Calculated properties

Q: What does r²SCAN (VASP) give for Al-site Rh at the (111) ISF in cubic aluminum (Fm-3m)?
A: The relaxation volume (far from the fault) is -6.7 Å³.

Q: What does r²SCAN+rVV10 give for a surface Ru atom (bonded to H, 6 Al and 4 Ru, and to 2 B of the adsorbate; 0.2 Å above the adsorbate-free surface's top heavy atom) beside reacted B2H6 (split into B2H4 (on Ru) and 2 × H (on Ru)) on clean RuAl(110) (adsorbed at a surface density of 1.00 × 10¹⁴ per cm²) (remark: other products may be lower)?
A: The longest bond length Ru-B (to the adsorbate) is 2.32 Å.

Q: What does transition-state theory on ωB97M-V//PBE0-D3(BJ) give for the gas-phase reaction AlCl2(OEt) → AlCl2(OH) + C2H4 (remark: not checked against measurements)?
A: The log10 of the high-pressure rate constant in s⁻¹ (200 °C) is -15.6, the log10 of the high-pressure rate constant in s⁻¹ (300 °C) is -10.6 and the log10 of the high-pressure rate constant in s⁻¹ (400 °C) is -7.0.

Q: What does rev-vdW-DF2 give for Ir(111)-adsorbed Ir(CH3C(O)CC(CH3)O)(CO)2 (remark: this method missed its lab check)?
A: The formation energy (against Ir(s), CH4(g), H2O(g) and H2(g)) is 7.03 eV.

Task: estimate the harmonic transition-state theory on r²SCAN+rVV10//rev-vdW-DF2 result for surface decomposition of SiH2Cl* to SiH2* + Cl* on the Si termination of NiSi2(111) (remark: the same calculation in rev-vdW-DF2 missed its lab check on barriers).
Answer: log10 of the forward rate constant in s⁻¹ (200 °C) 4.1, log10 of the forward rate constant in s⁻¹ (300 °C) 5.5, log10 of the forward rate constant in s⁻¹ (400 °C) 6.5 and log10 of the backward rate constant in s⁻¹ (300 °C, per site at unit coverages) 4.3

Task: estimate the HSE06 on r²SCAN geometries result for an In atom (bonded to 6 O at 2.10 to 2.48 Å) in amorphous In-Ga oxide (In:Ga = 1:1) (defect-free, quenched sample 3) (remark: such values missed their lab check, which had only other elements; a learned potential made the glass; the sign means little, as η is near 1).
Answer: quadrupole coupling C_Q of ¹¹⁵In -191 MHz

Q: What does transition-state theory on RPBE//r²SCAN+rVV10 give for the reaction SiH2Cl2(g) → SiHCl2* + H* (dissociative adsorption) at the two atoms of one dimer (bare Si and bare Si) on clean Si-terminated Ge(001)-(2×1) (lateral cell area of 2.56 nm²) (remark: r2SCAN+rVV10 missed its lab check on barriers)?
A: The log10 of the rate of crossing the barrier in s⁻¹ (from the gas at 1 Torr, per free site, 300 °C) is -2.5, the log10 of the rate of crossing the barrier in s⁻¹ (from the gas at 1 Torr, per free site, 400 °C) is -2.0 and the log10 of the rate of crossing the barrier in s⁻¹ (from the gas at 1 Torr, per free site, 500 °C) is -1.5.

Q: What does ωB97M-V//ωB97X-D3(BJ) give for gaseous Zn(NMe2)2 (name: bis(dimethylamido)zinc) (remark: not checked against measurements; the ion is at best metastable)?
A: The adiabatic electron affinity is -0.02 eV and the anion vertical detachment energy is 1.06 eV.

Task: estimate the r²SCAN+rVV10//rev-vdW-DF2 result for the reaction 3 AlH(CH3)2(g) + CoCl2(g) → CoAl(s) + 2 AlH(CH3)Cl(g) + 1/2 H2(g) + 4 CH3(g) (remark: this method missed its lab check, putting depositions too far uphill).
Answer: electronic reaction energy 1.64 eV, reaction free energy with each gas at 1 bar (200 °C) 0.08 eV, reaction free energy with each gas at 1 bar (300 °C) -0.19 eV and reaction free energy with each gas at 1 bar (400 °C) -0.45 eV

Q: What does r²SCAN+rVV10//rev-vdW-DF2 give for the orthorhombic dinickel silicide(011) surface (Pnma) (outer planes as cut: Ni2/Ni2/Ni2/Si2 at depths of 0.0/0.3/1.2/1.4 Å, axes: 5.0 × 3.7 × 7.0 Å) (remark: not checked against measurements)?
A: The work function is 4.86 eV.
When Ni2Si (Pnma) is measured, the work function is 4.94 eV.

Q: What does harmonic transition-state theory on r²SCAN+rVV10//rev-vdW-DF2 give for the Al–I scission reaction Al(C5H7O2)I2* → Al(C5H7O2)I* + I* (C5H7O2 = acac) on Al/Rh-terminated RhAl(110) (acac: acetylacetonate) (remark: the same calculation in rev-vdW-DF2 missed its lab check on barriers; an adsorbate has partly split; the barrier may be too low, as DFT didn't follow the whole path)?
A: The log10 of the forward rate constant in s⁻¹ (200 °C) is 10.3, the log10 of the forward rate constant in s⁻¹ (300 °C) is 10.6 and the log10 of the forward rate constant in s⁻¹ (400 °C) is 10.9.

Q: What does HSE06 on r²SCAN geometries give for a Ga atom (neighbours O at 1.82, 1.87, 1.87 and 1.89 Å; nearest metal Ga at 2.82 Å; 2.04 Å from the defect) at an O vacancy (charge +1; the missing O was bonded to 3 Ga; nearest metals Ga at 1.9 Å, Ga at 2.0 Å, Ga at 2.2 Å, Ga at 3.1 Å and Ga at 3.3 Å) in amorphous Ga2O3 (remark: a learned potential made the glass; this form is never the stable one in HSE06)?
A: The net s spin on the atom (in its PAW sphere) is 0.007 electrons, the net p spin on the atom (in its PAW sphere) is 0.007 electrons and the net d spin on the atom (in its PAW sphere) is 0.006 electrons.